First-principles data

Q: What does HSE06 hybrid DFT give for the (110) surface of Ta4Nb5Rh (space group P4/mmm) (9.2 Å film)?
A: The density of states within about 0.2 eV of the Fermi energy is 0.755 states/eV per atom.

Task: estimate the r2SCAN meta-GGA result for a (11$\bar{2}$0) thin film of BaGeAs (thickness: approx. 9 Å).
Answer: calculated band gap E$_{g}$ 0.00 eV

Task: estimate the r2SCAN meta-GGA result for a (101)-oriented surface of Y$_{2}$RhAl$_{4}$Ge$_{2}$ (space group I4/mmm, #139) (t$_{film}$ = 8.1 Å).
Answer: surface energy 1.44 J/m²

Q: What does DFT (PBEsol) give for Ir substituting for Fe in epsilon-FeSi (space group P213) (1 in 16)?
A: The net magnetic moment of the simulation cell (spin only) is 1 Bohr magnetons and the max. atomic spin moment m$_{s}$ is 0.120 Bohr magnetons.

Task: estimate the r2SCAN meta-GGA result for a (110)-oriented surface of Hf$_{2}$ZrCoCu$_{2}$Al$_{3}$ (space group Amm2, #38) (t$_{film}$ = 7.5 Å).
Answer: work function 3.94 eV

Task: estimate the r2SCAN meta-GGA result for Na replacing Te (4-fold site) in Ga$_{2}$Te$_{5}$ (space group I4/m, #87) (substitution level 1/20).
Answer: energy of substitution -1.03 eV

Q: What does revPBE0 give for Tl$_{2}$CSe$_{2}$S (space group Cc, #9) (remark: doubtful: it includes the strain energy of another functional's geometry)?
A: The excess enthalpy over a mechanical mixture of C2/c Tl$_{2}$CS$_{3}$ and C2/c Tl$_{2}$CSe$_{3}$ is -4.583 meV per atom.

Q: What does DFT-LDA give for the neutral Cu interstitial in ordered Mg$_{0.5}$Zn$_{0.5}$Co$_{2}$S$_{4}$ (space group F$\bar{4}$3m, #216) (28-site supercell) (remark: doubtful)?
A: The net magnetic moment of the simulation cell (spin only) is 0.001 Bohr magnetons and the max. atomic spin moment m$_{s}$ is 0.000 Bohr magnetons.

Q: What does SevenNet-0 (machine-learned potential) give for Se replacing Te (10-fold site) in Tl$_{5}$Te$_{3}$ (space group I4/mcm, #140) (substitution level 1/12) (remark: doubtful: it relaxed to a cell whose proportions differ from the given one's by over 8%)?
A: The energy of substitution is 0.07 eV.

Q: What does r2SCAN meta-GGA give for BaPdCu$_{5}$P$_{2}$ (space group P4/mmm, #123)?
A: The cell parameter a is 4.157 Å and the unit-cell edge length c is 8.624 Å.

Task: estimate the WC result for a neutral O-site vacancy (site 1 of 5) in Y$_{3}$VO$_{7}$ (space group C222$_{1}$, #20) (44-atom supercell, elemental reference states) (remark: doubtful: it includes the strain energy of another functional's geometry).
Answer: E$_{form}$ 5.69 eV

Task: estimate the r2SCAN+D3(BJ) result for a neutral Si-on-Ge antisite in Si6C5Ge (space group C222) (48-atom cell, from the pure elements).
Answer: E$_{form}$ -0.26 eV

Q: What does HSE06 hybrid DFT give for PtSeTe (space group P3m1)?
A: The density of states within about 0.4 eV of the Fermi energy is 0.275 states/eV per atom.

Q: What does DFT (PBEsol) give for a (101)-oriented surface of Cu$_{2}$ZrF$_{8}$ (space group I422, #97) (t$_{film}$ = 9.4 Å)?
A: The max. atomic spin moment m$_{s}$ is 0.715 Bohr magnetons.

Task: estimate the HSE06@PBE result for a 2D sheet of ordered In$_{0.5}$Ga$_{0.5}$S$_{0.5}$Se$_{0.5}$ (space group Cm, #8) (3-layer) (remark: doubtful).
Answer: electron affinity (EA) 3.70 eV

Task: estimate the HSEsol result for the neutral H interstitial in CuO (space group I4/m, #87) (32-site supercell).
Answer: density of states within about 0.4 eV of the Fermi energy 0.362 states/eV per atom

Task: estimate the HSE06 hybrid DFT result for a (100)-oriented surface of ordered PbS$_{0.8}$Te$_{0.2}$ (space group Immm, #71) (t$_{film}$ = 8.5 Å).
Answer: ionization energy 4.47 eV

Task: estimate the r2SCAN meta-GGA result for ordered CdSn$_{0.5}$Si$_{0.5}$P$_{2}$ (space group Ama2, #40).
Answer: formation energy per atom -0.17 eV/atom

Task: estimate the DFT (PBEsol) result for a (001) thin film of Pb$_{2}$RuBiO$_{6}$ (film thickness ~8 Å, plane indexed on the ordered lattice, Ba replacing the outermost Pb atoms).
Answer: magnetic moment per atom 0.30 μ_B/atom

Task: estimate the PBEsol+D3(BJ)-ATM+SOC result for a (001)-oriented surface of UMoC$_{2}$ (space group Pnma, #62) (t$_{film}$ = 11.0 Å).
Answer: calculated band gap E$_{g}$ 0.00 eV

Q: What does DFT (PBEsol) give for Sn replacing Ga in La$_{4}$Ga$_{2}$Al (space group R$\bar{3}$m, #166) (substitution level 1/8)?
A: The energy of substitution is -0.39 eV.

Task: estimate the MACE-MPA-0 (machine-learned potential) result for a neutral Al-on-Ni antisite (next to 8 Al) in IrNi$_{3}$CuAl$_{5}$ (space group P4mm, #99) (40-atom supercell, elemental reference states).
Answer: E$_{form}$ 1.87 eV

Q: What does rev-vdW-DF2 give for a neutral Pt-site vacancy in Ta$_{2}$PtAl$_{3}$ (space group R$\bar{3}$m, #166) (24-atom supercell, elemental reference states) (remark: doubtful: it includes the strain energy of another functional's geometry)?
A: The E$_{form}$ is 2.93 eV.

Task: estimate the r2SCAN meta-GGA result for a (100)-oriented surface of CdHg$_{2}$SeTe$_{2}$ (space group Cmc2$_{1}$, #36) (t$_{film}$ = 20.2 Å).
Answer: electron affinity (EA) 4.66 eV

Q: What does DFT (PBEsol) give for the (110) surface of TiRuO3 (space group P21/m) (10.8 Å film)?
A: The electron affinity (EA) is 4.45 eV.

Task: estimate the HISS result for a 2D sheet of SnZnSSe (space group P3m1, #156) (1 monolayer).
Answer: calculated smallest valence-to-conduction band gap at the same k-point 3.084 eV and hole eff. mass (directional harmonic avg.) 1.949 m_e

Task: estimate the PET-OMat-S (machine-learned potential) result for MgGa$_{2}$GeN$_{4}$ (space group I$\bar{4}$2m, #121).
Answer: formation energy per atom -0.55 eV/atom

Q: What does r2SCAN meta-GGA give for a (100)-oriented surface of PbSnSe$_{2}$ (space group P4/nmm, #129) (t$_{film}$ = 8.5 Å)?
A: The electron affinity (EA) is 3.61 eV.

Q: What does DFT (PBEsol) give for a neutral Ni-site vacancy in La$_{2}$YNi (space group Pnma, #62) (32-site supercell)?
A: The calculated energy of the lowest unoccupied state relative to the highest occupied state is 0.000 eV.

Task: estimate the DFT (PBEsol) result for ZrWN$_{2}$ (space group P$\bar{6}$, #174).
Answer: average volume per atom 11.6 Å3/atom

Q: What does r2SCAN meta-GGA give for a neutral Ru-site vacancy in Ti$_{3}$MoRuCo (space group P4mm, #99) (24-site supercell)?
A: The density of states within about 0.4 eV of the Fermi energy is 0.815 states/eV per atom, the spin polarisation near the Fermi level is 7.37 %, the net magnetic moment of the simulation cell (spin only) is 2.776 Bohr magnetons and the max. atomic spin moment m$_{s}$ is 1.282 Bohr magnetons.

Task: estimate the r2SCAN meta-GGA result for CsAgRuBr$_{3}$Cl$_{3}$ (space group P1, #1) (remark: doubtful: it includes the strain energy of another functional's geometry).
Answer: excess enthalpy over a mechanical mixture of P312 CsAgRuCl$_{6}$ and P312 CsAgRuBr$_{6}$ -9.017 meV per atom